First-principles data

At the r2SCAN molecular dynamics level, the recoil ejection of O from the surface of chlorinated monoclinic-phase HfO2(-111), 2.3 nm⁻² terminal Cl plus 6.9 nm⁻² bridging Cl (single trajectory, 14.02 eV given to the O 2.20 Å lower than the top atom of the slab (3 O-Hf bonds to the surface), directed 50° off the outward normal along a random unobstructed azimuth, 1.31 nm² lateral cell, 0 K) (remark: may be off, as the trajectory didn't conserve energy well) shows a restoring force on the oxygen atom at t = 6.41 fs of 1.51 eV/Å, a restoring force on the oxygen atom at t = 12.99 fs of 5.65 eV/Å, a restoring force on the oxygen atom at t = 22.59 fs of 2.72 eV/Å, a restoring force on the oxygen atom at t = 36 fs of -0.50 eV/Å, a restoring force on the oxygen atom at t = 49.25 fs of 0.96 eV/Å and a restoring force on the oxygen atom at t = 69.83 fs of 1.27 eV/Å.

According to PBEsol, the band of the Si-H stretch of SiH bonded to three Si (2 modes per cell) beside the reacting site before the step SiH2Cl2(g) → SiH2Cl* + Cl* (at two bonded surface atoms (bare Ge and bare Ge)) on H-terminated Si(110) (apart from the reaction site) (1.3 nm² surface cell) has a bond length averaged over the stretching bonds of 1.510 Å.

According to r2SCAN+rVV10, the reaction H(surface) + 1/2 Cl2(g) → Cl(surface) + 1/2 H2(g) on 4H-SiC(0001), with one H on each top Si atom, after replacing 6.1 H per nm² by Cl (0.98 nm² cell) (remark: this method missed its lab check on metals; on the hexagonally stacked one of this polytype's two terraces) has a coverage-averaged reaction energy, 0 → this coverage of -1.83 eV.

At the r2SCAN+rVV10 level, the etch step *RuF4 + *F → RuF5(g) (the Ru is an adatom, and takes F from the terrace) on F-covered Ru(10-10) (1.1 F atoms per nm² on the terrace) (0.92 nm² supercell) (remark: its electronic state is in doubt; other bonds change too; r2SCAN+rVV10's magnetism here may be an artefact) shows a transition-state Bader charge of the reacting F atom of -0.62 e.

At the r²SCAN level, a single additional Ge atom in cobalt disilicide (space group Fm-3m, No. 225) (on a Co site, having kicked out the Co atom) (remark: probably only metastable against splitting into two defects) shows a Ge offset from the closest perfect-lattice Co site of 0.06 Å.

According to HSE06 on r2SCAN geometries, an O atom (bonded to 2 In and 1 Ga; 2.72 Å from the defect) at an O vacancy (charge +2; the missing O was bonded to 1 In and 2 Ga; nearest metals Ga at 1.8 Å, In at 1.9 Å, Ga at 2.9 Å, Ga at 3.2 Å and In at 3.7 Å) in indium gallium oxide (amorphous, 1 In per 1 Ga) (remark: such values missed their lab check; a learned potential made the glass) has a C_Q (e²qQ/h) of ¹⁷O of 5.71 MHz.

At the DD-PBE0 on HSE06 geometries level, an Ir interstitial in α-aluminum oxide (space group R-3c, No. 167) (charge -2, spin 1/2, about C1 symmetry, nucleus: Al with 6 O at 1.84 to 1.99 Å, 4.37 Å from the atom with the most spin) (remark: a lower, rearranged state exists; the isotropic part lacks core polarization) shows a ²⁷Al isotropic hyperfine coupling constant of 37.8 MHz and an axial part b of the aluminum-27 hyperfine interaction (A∥ = A_iso + 2b) of 2.55 MHz.

According to r²SCAN, Ti-for-Hf substitution in amorphous HfO2 and amorphous SiO2 sandwiched between TiN(001) electrodes with 1.7 extra O per nm² (11.4 Å from the electrode's outer plane at interface 1 (with the amorphous HfO2) and 0.8 Å from the boundary between the oxides, in the amorphous HfO2, at a site bonded to 6 O, 8.6×10¹³ per cm²) (remark: one site in one model; the charge is unsure) has a stable charge state for EF at the electrode Fermi level of -1 e.

At the r2SCAN+rVV10//rev-vdW-DF2 level, SiH2I on Si-terminated Mo3Si(110) with 7.4 Br atoms per nm² preadsorbed (supercell area of 1.35 nm²) (remark: the same calculation in rev-vdW-DF2 missed its lab check on clean surfaces; the layer rearranges into a higher form than its reference, and a lower one may exist; an adsorbed state may be short-lived) shows a ΔΔE_ads vs. clean surface (positive = weaker binding) of 1.51 eV.

According to LDA + Landauer transport, the Σ7(321)[-111] symmetric tilt GB of CsCl-type RuAl with Co replacing Al (solute coverage 1.0 atoms/nm²) (remark: the same calculation in r2SCAN missed its lab check on pure metals' clean boundaries; what a magnetic solute adds depends strongly on the functional; may not be converged) has a spin-up specific resistance of 2.02 fΩ m² and a spin-down RA product of 2.05 fΩ m².

According to PBEsol on HSE06 geometries, Tc on Ge's site in rutile GeO2 (space group P42/mnm) (charge 0, spin 3/2, about D2h symmetry, nucleus: Ge with 6 O at 1.86 to 1.92 Å, 2.92 Å from the atom with the most spin, mean of 2 alike) (remark: the isotropic part lacks core polarization) has an isotropic component of the germanium-73 hyperfine tensor of -13.2 MHz and an anisotropic ⁷³Ge hyperfine coupling constant b (A∥ = a + 2b) of -0.27 MHz.

At the rev-vdW-DF2//r2SCAN+rVV10 level, the reaction N-H* + SiMe4 → N-SiMe3* + CH4 (first ligand exchange) on β-Si3N4(0001) functionalized with 6.0 NH2 and 6.0 NH per square nanometer (cell area 1.50 nm²) (remark: r2SCAN+rVV10 missed its lab check on barriers) shows an energy barrier relative to the adsorbed reactants of 2.33 eV, a TS energy relative to isolated reactants of 1.94 eV, a reverse energy barrier from the product state before desorption of 2.97 eV and an overall activation energy (maximum energy increase from any state to any later state, including desorption) of 2.33 eV.

At the PBE0-D3(BJ)/SMD//B3LYP-D4 with no outer waters and a literature proton hydration energy level, the conversion of [FeCl2(H2O)4] to [FeCl2(OH)(H2O)2]⁻ in water by H⁺ dissociation coupled with H2O elimination (remark: the same calculation in ωB97M-V/SMD missed its lab check; the method's mean absolute error on like measurements is 4.1 log units) shows an acid ionization constant (pK_a) at 25 °C of 8.3.

According to r²SCAN, interstitial B at the Σ9 (221)[1-10] symmetric tilt grain boundary in CsCl-type NiAl (boundary decorated with one B atom per 0.25 nm², elongated along its normal at 0 K with the cross-section held fixed, bicrystal cell of 56 sites, smallest width 4.0 Å, interboundary distance 14 Å) (remark: not checked against measurements; a lower structure of the boundary may exist; the boundary with B gave way in part first, so it may depend much on the loading steps) has a relative change in ideal tensile strength σ_max from the clean-boundary value of -17.6 %.

According to ωB97M-V/SMD//B3LYP-D4 with no outer waters, the aqueous [Cu(NO3)3]²⁻ ion (distorted trigonal planar, singlet, ligand bound by 3 O; ligand, in any protonation state: nitrate) has a HOMO energy of -8.357 eV, a lowest unoccupied molecular orbital (LUMO) energy (state may be diffuse) of 0.821 eV, a Gibbs energy of solvation in a continuum solvent of -647.3 kJ mol⁻¹ and a total dipole moment (COM origin) of 2.88 D.

According to r2SCAN+rVV10//rev-vdW-DF2, Si(CH3)3(N(C(CH3)(NCH3))(CH3))* → Si(CH3)2(N(C(CH3)(NCH3))(CH3))* + CH3* on the (111) surface of nickel (remark: not checked against measurements) has a reaction energy for separately adsorbed reactants and products of -0.78 eV.